DFT results

Compound & Space group & Case & Functional & Remark & Result \\
\hline
Pt8Al & - & (100)-oriented film, about 8 Å thick ({110} on the underlying cubic axes) & v2-sregTM & - & calculated band gap 0.00 eV \\
Hf6PtSe2 & No. 157 & P substituting for Se, 1 in 12 & PBEsol & - & density of states within about 0.4 eV of the Fermi level 0.562 states/eV per atom \\
Cs4Li3AgTi2Te8 & No. 5 & - & r²SCAN & doubtful: it includes the strain energy of another functional's geometry & formation energy -1.13 eV/atom \\
magnesium orthosilicate & No. 164 & C substituting for O (site 1 of 2), 1 in 24 & MACE-MPA-0 (machine-learned potential) & - & substitution energy 8.55 eV \\